DFT results

1. BaSi2O2N2 [Cmc21]: DFT-HSE06 electronic dielectric constant 3.49, n 1.87, n_max − n_min 0.052, reflectance in the transparent region below the gap 0.092, electronic contribution to the polarizability 10.1 Å³ per formula unit
2. dicalcium stannate [Imma]: DFT-r2SCAN electronic dielectric constant 3.40, ε_ion 5.99, n 1.84, n_max − n_min 0.094, reflectance in the transparent region below the gap 0.088, electronic contribution to the polarizability 10.9 Å³ per formula unit